At the PBEsol level, 2H-silver gallate shows an a-axis length of 2.988 angstrom and a lattice constant c of 12.34 angstrom.
At the r2SCAN level, Mg5ZnO6 (Cmmm) shows an a-axis length of 4.210 angstrom, a lattice parameter b of 12.63 angstrom and a lattice constant c of 4.209 angstrom.
When MgH2 (P42/mnm) is measured, a = 4.517, c = 3.021 Å and the density is 1.45 g/cm³ (tetragonal, 298 K). At the PBEsol level, alpha-MgH2 (P42/mnm) shows an a-axis length of 4.469 angstrom, a lattice constant c of 3.005 angstrom, a density of 1.456 g/cm³, a mean distance to the closest neighbouring atom of 1.924 angstrom and a mean interatomic distance between magnesium and its 6 nearest neighbouring atoms of 1.938 angstrom.
At the PBE level, Sn substituting for B in B2S2Te (I41md) (1 in 12) shows an a-axis length of 6.370 angstrom, a lattice constant c of 9.192 angstrom, an avg. dopant–NN distance (3 neighbors) of 2.632 angstrom and a ΔV_atom/V_atom of 8.948 %.
At the PBE level, B substituting for Al in InGaAlAs3 (P3m1) (1 in 4) shows an a-axis length of 4.115 angstrom, a lattice constant c of 10.10 angstrom, an avg. dopant–NN distance (4 neighbors) of 2.221 angstrom and a ΔV_atom/V_atom of -3.614 %.
According to PBE, Ga on the Ge site (GaGe) in PtPdGeSi (P21/m) (sublattice concentration 1/8) has an a-axis length of 5.744 angstrom, a lattice parameter b of 3.589 angstrom, a lattice constant c of 6.196 angstrom, an avg. dopant–NN distance (8 neighbors) of 2.707 angstrom and a ΔV_atom/V_atom of -0.333 %.
When AcH2 (Fm-3m) is measured, a = 5.67 Å (fcc). At the r2SCAN level, actinium dihydride (Fm-3m) shows an a-axis length of 5.916 angstrom.
According to PBEsol, S on the N site (SN) in Sc3NTe3 (P-62m) (sublattice concentration 1/4) has an a-axis length of 7.144 angstrom, a lattice constant c of 3.801 angstrom, an avg. dopant–NN distance (3 neighbors) of 2.370 angstrom and a ΔV_atom/V_atom of 1.693 %.
According to PBE, Pd on the Zr site (PdZr) (site 1 of 2) in ordered Hf0.25Zr0.75O2 (Immm) (sublattice concentration 1/6) has an a-axis length of 6.487 angstrom, a lattice parameter b of 6.862 angstrom, a lattice constant c of 6.903 angstrom, an avg. dopant–NN distance (6 neighbors) of 2.067 angstrom and a ΔV_atom/V_atom of -1.609 %.
At the rev-vdW-DF2 level, O1-NiO2 (P-3m1) shows an a-axis length of 2.812 angstrom, a density of 5.107 g/cm³, a mean distance to the closest neighbouring atom of 1.877 angstrom and an average interlayer spacing of 4.307 angstrom.
At the PBE level, Ga on the Si site (GaSi) (site 2 of 4) in PtPdSi2 (Cc) (6.25% Ga doping) shows an a-axis length of 7.106 angstrom, a lattice parameter b of 12.19 angstrom, a lattice constant c of 5.633 angstrom, an avg. dopant–NN distance (8 neighbors) of 2.664 angstrom and a ΔV_atom/V_atom of 0.328 %.
According to PBEsol, In4AlP4Sb (I-4) has an a-axis length of 9.323 angstrom, a lattice constant c of 5.904 angstrom, a density of 4.737 g/cm³, a mean distance to the closest neighbouring atom of 2.489 angstrom and a min. internuclear distance of 2.392 angstrom.
At the PBEsol level, S substituting for N (site 2 of 2) in beta-Ge3N4 (P63/m) (6.25% S) shows an a-axis length of 8.259 angstrom, a lattice constant c of 3.138 angstrom, an avg. dopant–NN distance (3 neighbors) of 2.259 angstrom and a ΔV_atom/V_atom of 5.480 %.
According to PBEsol, Ge on the P site (GeP) (next to 1 Al and 3 Ga) in ordered Ga0.5Al0.5P (R3m) (biaxial ε_∥ = +4.5% in (0001) ({111} in cubic indices), 1/14 substitution) has an a-axis length of 4.031 angstrom, a lattice constant c of 18.49 angstrom, an avg. dopant–NN distance (4 neighbors) of 2.472 angstrom and a ΔV_atom/V_atom of -0.076 %.
According to PBE+D3(BJ), HfNbSnS6 (P3m1) has an a-axis length of 3.539 angstrom and a lattice constant c of 17.28 angstrom.
According to PBEsol, C substituting for N (site 4 of 8) in GeSi2N4 (Pm) (6.25% C) has an a-axis length of 7.799 angstrom, a lattice parameter b of 2.986 angstrom, a lattice constant c of 7.774 angstrom, an avg. dopant–NN distance (3 neighbors) of 1.824 angstrom and a ΔV_atom/V_atom of 1.345 %.